DFT results

MgLa3Al in Cmcm, (001) surface, 8.2 Å film by HSE12 (remark: doubtful: it includes the strain energy of another functional's geometry) => γ_surf 0.79 J/m^2